Simulation summary

PBEsol predicts that Cd$_{3}$S$_{7}$Zn$_{4}$ [No. 160] has a calculated smallest direct gap of 1.273 eV. B3LYP gives Ge$_{2}$O$_{8}$SiSn [No. 12] a calculated smallest direct gap of 3.931 eV. PBEsol predicts that At$_{3}$Cs$_{2}$K [No. 164] (at the lattice parameters of Rb$_{2}$KAt$_{3}$) has a calculated smallest direct gap of 3.105 eV. r2SCAN0 gives orthorhombic perovskite BiInO$_{3}$ [No. 33] ((010)-plane biaxial strain: +1.5%, cell clamped out of plane) a calculated smallest direct gap of 5.338 eV. PBEsol gives CdMg$_{3}$S$_{2}$Te$_{2}$ [No. 6] a calculated smallest direct gap of 0.896 eV. r2SCAN gives RbSi [P-62m] a calculated smallest direct gap of 1.371 eV. SCAN0 predicts that Al$_{2}$InN$_{6}$Sc$_{3}$ [No. 164] has a calculated smallest direct gap of 4.312 eV. HSE12s predicts that ZnHg3Te4 [Amm2] has a calculated smallest direct gap of 0.477 eV.